Within r2SCAN+rVV10, AgGeBr3 (space group No. 161) is found to have a density of 5.04 g/cm³, an energy above competing phases of 23 meV/atom and a cohesive energy of 2.82 eV/atom.
Within r²SCAN, SnSbSF3 (space group No. 1) is found to have a density of 4.37 g/cm³ and a cohesive energy of 3.67 eV/atom.
Within r2SCAN+rVV10, Na2LiAlF6 (space group Pna21) is found to have a density of 2.86 g/cm³, an energy above competing phases of 57 meV/atom and a cohesive energy of 4.71 eV/atom.
LaSeBr (space group No. 14) was studied in r2SCAN+rVV10, where its density equals 5.15 g/cm³, its energy above competing phases equals 17 meV/atom and its cohesive energy equals 5.12 eV/atom.
LiCu2Al (space group No. 225) was studied in r2SCAN+rVV10, where its density equals 5.45 g/cm³, its energy above competing phases equals -11 meV/atom, its cohesive energy equals 3.60 eV/atom and its states at Fermi level equals 0.26 per eV per atom.
Ba2Ca2TlBi (space group No. 99) was studied in r²SCAN, where its density equals 5.33 g/cm³, its energy above competing phases equals 6 meV/atom, its cohesive energy equals 2.83 eV/atom and its states at Fermi level equals 0.15 per eV per atom.
Bi2GeO5 (space group Cmc21) was studied in r²SCAN, where its density equals 8.08 g/cm³, its energy above competing phases equals 8 meV/atom and its cohesive energy equals 4.36 eV/atom.
Ce2GeO2 (space group I4/mmm) was studied in r²SCAN, where its density equals 6.56 g/cm³, its energy above competing phases equals 39 meV/atom, its cohesive energy equals 6.16 eV/atom and its states at Fermi level equals 0.44 per eV per atom.
RbHSeO3 (space group No. 1) was studied in r²SCAN, where its density equals 3.38 g/cm³, its energy above competing phases equals 15 meV/atom and its cohesive energy equals 3.62 eV/atom.
CaWN2 (space group No. 194) was studied in r²SCAN, where its density equals 9.32 g/cm³, its energy above competing phases equals -80 meV/atom and its cohesive energy equals 6.00 eV/atom.
Within r²SCAN, RbBiB2O6 (space group Ama2) is found to have a density of 4.79 g/cm³, an energy above competing phases of 69 meV/atom and a cohesive energy of 5.17 eV/atom.
ZrCl3 (space group No. 193) was studied in HSE06+D3, where its density equals 3.21 g/cm³. As measured, ZrCl3 (phase not stated) has a density of 3.05 g/cm³.
Within r2SCAN+rVV10, KBH4 (space group No. 186) is found to have a density of 1.33 g/cm³, an energy above competing phases of 14 meV/atom and a cohesive energy of 3.21 eV/atom. In the lab, KBH4 (cubic, Fm-3m) shows a density of 1178 kg/m³ (298 K).
Within r²SCAN, RbBiMo2O8 (space group No. 49) is found to have a density of 5.33 g/cm³, an energy above competing phases of 7 meV/atom and a cohesive energy of 5.13 eV/atom.
Li3HgCd2Sb3 (space group I-4m2) was studied in r²SCAN, where its density equals 6.01 g/cm³, its energy above competing phases equals 9 meV/atom and its cohesive energy equals 2.09 eV/atom.
Within r²SCAN, ScCo3B (space group No. 221) is found to have a density of 6.89 g/cm³, an energy above competing phases of 98 meV/atom, a cohesive energy of 5.15 eV/atom and a states at Fermi level of 0.37 per eV per atom.